{"compound": "Nb₁₅MoO₄₀F", "space_group": "C2, no. 5", "method": "r2SCAN+SOC", "valence-band spin splitting Δ_v [meV]": 0.00, "spin-splitting energy ΔE (CB) [meV]": 0.00}
{"compound": "CoVO₃", "space_group": "P1̄, no. 2", "method": "r2SCAN+U", "elastic shear modulus [GPa]": 75.6, "elastic modulus (E) [GPa]": 200, "Poisson coefficient": 0.32, "D_calc [g/cm3]": 5.21, "bulk modulus of elasticity [GPa]": 183, "universal elastic anisotropy index": 0.29}
{"compound": "K₂MnSnI₆", "space_group": "R3̄, no. 148", "method": "r2SCAN+U+rVV10", "effective mass of conduction electrons within the a–b plane [mₑ]": 0.68, "effective mass of electrons along the crystallographic c axis [mₑ]": 0.58}
{"compound": "C₂₀H₁₀N₄O₄", "space_group": "Cmce, no. 64", "method": "r2SCAN+rVV10", "formation energy relative to the convex hull [meV per atom]": 251, "cohesive energy (E_coh) [eV atom⁻¹]": 5.62, "D_calc [g/cm3]": 1.65}
{"compound": "Ba₆La₂Co₄O₁₅", "space_group": "Cc, no. 9", "method": "r2SCAN+U", "spin splitting between the valence band edges [eV]": 0.16, "spin splitting between the conduction band edges [eV]": 0.01}
{"compound": "Ni₇Ge₈", "space_group": "P2/m, no. 10", "method": "DFT (r2SCAN)", "CIE 1976 lightness": 79, "a*": 0.00, "b* (CIELAB color)": 7, "CIELAB chroma C*": 7}
{"compound": "ZrI₂", "space_group": "P1̄, no. 2", "method": "r2SCAN+rVV10", "m_h* (7° from b) [mₑ]": 4.0, "effective mass of holes at 13° to the a-axis [mₑ]": 11, "effective hole mass along a direction tilted 9° from the normal to the a–b plane [mₑ]": 28}
{"compound": "FeAl2O4", "space_group": "Imma", "experiment": "FeAl2O4 (hercynite, Fd-3m): density 4.265 g/cm³ (X-ray density)", "method": "r2SCAN+U", "formation energy relative to the convex hull [meV per atom]": 73, "D_calc [g/cm3]": 4.29}
{"compound": "Ni₂PtCu", "space_group": "Cmmm, no. 65", "method": "DFT (r2SCAN)", "bare plasma frequency ω_pl [eV]": 5.78, "rms band velocity at the Fermi level [×10⁵ m/s]": 4.27, "electrical resistivity times electron MFP [×10⁻¹⁶ Ω m²]": 7.35, "ω_p,min [eV]": 5.31, "maximum plasma frequency [eV]": 6.57, "figure of merit ρλ along the optimal transport axis [×10⁻¹⁶ Ω m²]": 5.87}
{"compound": "ZrTi₂Co₂", "space_group": "I4/mmm, no. 139", "method": "DFT (r2SCAN)", "B_0 [GPa]": 155}
{"compound": "MnSn2", "space_group": "I4/mcm", "method": "DFT (r2SCAN)", "real part of the dielectric function at 633 nm": -14, "absorptive part ε_2 of the complex permittivity for 633 nm light": 31}
{"compound": "NaLiPbBr₄", "space_group": "Imma, no. 74", "method": "r2SCAN+rVV10", "cell volume per atom [Å^3/atom]": 30.0}
{"compound": "Ba₂UTiS₆", "space_group": "C2/m, no. 12", "method": "r2SCAN+rVV10", "site-projected magnetic moment of U [μ_B]": 1.44, "site-projected magnetic moment of Ti [μ_B]": 0.47}
{"compound": "NaTi₂O₄", "space_group": "Pnma, no. 62", "method": "r2SCAN+U", "enthalpy of formation [eV atom⁻¹]": -3.02}
{"compound": "RhNb₄S₈", "space_group": "P6₃/mmc, no. 194", "method": "DFT (r2SCAN)", "optical reflectivity R at 450 nm [%]": 40, "optical reflectivity R at 550 nm [%]": 34, "optical reflectivity R at 633 nm [%]": 37, "optical reflectivity R at 650 nm [%]": 37}
{"compound": "PtCu₅Au₆", "space_group": "Immm, no. 71", "method": "DFT (r2SCAN)", "enthalpy of formation [eV atom⁻¹]": -0.05}